Simulation summary

Calculations on Ge incorporated on the As sublattice (site 1 of 2) in In₄NAs₃ in Amm2 (sublattice concentration 1/12) with r2SCAN+rVV10 yield an electronic density of states near the Fermi level (within about 0.4 eV) of 0.200 states/eV per atom.